Calculated properties

PdNiCu2 [R-3m], (11-20) surface, 6.5 Å film / AM05 / magnetic moment 0.1 μB/atom
Ga4AlP3As2 [R3m], Si substituting for Ga (site 1 of 4), 1 in 16 / DFT (PBEsol) / substitution energy 1.2 eV
indium gallium phosphide (InGa$_6$P$_7$) [R3m] / DFT (PBEsol) (remark: doubtful: it relaxed to a cell whose proportions differ from the given one's by over 8%) / computed widest gap near the Fermi level 1.124 eV / computed gap between filled and empty levels 1.124 eV
lithium strontium ruthenium oxide (LiSr$_2$RuO$_6$) [I4/m], (100) face, 5.4 Å thick film / DFT (PBEsol) / largest spin moment on one atom 0.650 μB
Co2PtNi3Al6, (100) film, about 12 Å thick ({102} on the underlying tetragonal axes), with Ir for the outermost Co / hybrid DFT (HSE06) / density of states within about 0.2 eV of the Fermi level 0.272 states/eV per atom / spin polarisation near the Fermi level 4.69 % / largest spin moment on one atom 1.366 μB
TiMo2Al8 [Cm], neutral Mo vacancy (next to 11 Al and 1 Ti), 33-atom cell, from the pure elements / PET-OMAD-S (machine-learned potential) / formation energy 2.0 eV
calcium mercury bromide (Ca$_2$HgBr$_6$) [C2/m], free-standing 2D crystal, 4 monolayers / r²SCAN+D3(BJ)-ATM / electron effective mass 0.49 m_e
W5Mo2 [R-3m], neutral W-on-Mo antisite, 28-atom cell / DFT (r2SCAN) / mean outward shift of the defect site's first shell of neighbours 0.002 Å / largest shift of a host atom 0.003 Å
Ag$_2$Te$_2$Se [C2/m] / MACE-MPA-0 (machine-learned potential) / formation energy 0.0 eV/atom
intermetallic Ca$_2$Y$_2$Au$_3$ [R$\bar{3}$m] / DFT (r2SCAN) / lattice constant a 5.062 Å / lattice constant c 24.81 Å
EuFe2Si2 [I4/mmm], (101) surface, 10.9 Å film / hybrid DFT (HSE06) / magnetic moment 2.3 μB/atom
TlHfS$_2$F [P2$_1$/m] / DFT (PBEsol) / elastic Debye temperature 166.8 K
ordered Mg$_{0.25}$Cd$_{0.25}$Zn$_{0.5}$Te [I$\bar{4}$], neutral Mg vacancy, 40-site supercell, all Δμ = 0 relative to the elemental phases / PET-MAD-S 1.6+D3(BJ) (machine-learned potential) / formation energy 3.3 eV
Pd7Ag2, (10-11) film, about 11 Å thick ({311} on the underlying cubic axes), with Li for the outermost Ag / hybrid DFT (HSE06) / density of states within about 0.2 eV of the Fermi level 0.729 states/eV per atom
intermetallic SrAuIn [Pnma], (100) face, 3.8 Å thick film / DFT (PBEsol) / work function 3.4 eV
intermetallic CaHf$_2$Ir$_2$ [I4/mmm], (100) face, 8.8 Å thick film / vdW-DF-cx (remark: doubtful) / work function 3.0 eV